| Crystal | Space group | System | Theory | Result |
|---|---|---|---|---|
| Al$_{2}$GdSi$_{2}$ | P-3m1 | - | HSE12s | density of states within about 0.4 eV of the Fermi level 0.268 states/eV per atom; spin polarisation near the Fermi level 10.77 %; largest spin moment on one atom 7.155 μB |
| HfMgPt$_{14}$ | P4/mmm | neutral B at an interstitial site (B$_{\mathrm{i}}$), 32-atom supercell | HSE06 | density of states within about 0.4 eV of the Fermi level 0.688 states/eV per atom |
| AlC$_{3}$Zr$_{4}$ | P6$_{3}$/mmc | - | LDA | density of states within about 0.4 eV of the Fermi level 0.270 states/eV per atom |
| AlGa$_{2}$LaMg | I-4m2 | - | OFR2 | density of states within about 0.4 eV of the Fermi level 0.434 states/eV per atom |
| Ga$_{2}$La$_{5}$Sn | I4/mcm | neutral vacancy on the La sublattice (V$_{\mathrm{La}}$) (6-fold site), 32-atom supercell | MS0 | density of states within about 0.4 eV of the Fermi level 0.955 states/eV per atom |
| AlB2-type MgB2 | P6/mmm | - | r2SCAN | density of states within about 0.4 eV of the Fermi level 0.206 states/eV per atom |
| YCuAl2 | C2/m | neutral Cu vacancy (site 2 of 2), 36-atom cell | r2SCAN | density of states within about 0.4 eV of the Fermi level 0.512 states/eV per atom |
| Al$_{2}$Zn$_{13}$ | R-3m | neutral Al interstitial (Al$_{\mathrm{i}}$), 30-atom supercell | optPBE-vdW | density of states within about 0.4 eV of the Fermi level 0.252 states/eV per atom |
| HfZr3Zn8 | P3m1 | neutral Zr vacancy (next to 1 Hf, 12 Zn and 3 Zr), 36-atom cell | optB88-vdW | density of states within about 0.4 eV of the Fermi level 0.860 states/eV per atom |
| Au$_{4}$Ga$_{4}$Ni$_{3}$PdPt$_{4}$ | I4mm | - | r²SCAN+rVV10 | density of states within about 0.4 eV of the Fermi level 0.337 states/eV per atom |
| NbSe$_{4}$W | Pm | - | HISS+SOC | density of states within about 0.4 eV of the Fermi level 0.303 states/eV per atom |
| Nb$_{2}$PtSi$_{2}$ | P4/mbm | neutral Si-on-Pt antisite (Si$_{\mathrm{Pt}}$), 30-atom supercell | vdW-DF2 | density of states within about 0.4 eV of the Fermi level 0.567 states/eV per atom |
| anticotunnite magnesium silicide | - | Ba incorporated on the Mg sublattice (Ba$_{\mathrm{Mg}}$) (12-fold site), 1 in every 16 substituted | rev-vdW-DF2 | density of states within about 0.4 eV of the Fermi level 0.247 states/eV per atom |
| MgN$_{4}$Sc$_{2}$Ta | P2/m | neutral vacancy on the N sublattice (V$_{\mathrm{N}}$) (next to 2 Mg, 3 Sc and 1 Ta), 32-atom supercell | r2SCAN | density of states within about 0.4 eV of the Fermi level 0.186 states/eV per atom |
| CHfNZr | P3m1 | W incorporated on the Hf sublattice (W$_{\mathrm{Hf}}$) (next to 6 C), 1 in every 8 substituted | HSE06 | density of states within about 0.4 eV of the Fermi level 0.237 states/eV per atom |
| Sc$_{3}$Se$_{2}$ | Pnma | In incorporated on the Sc sublattice (In$_{\mathrm{Sc}}$) (site 2 of 3), 1 in every 24 substituted | r2SCAN | density of states within about 0.4 eV of the Fermi level 0.577 states/eV per atom |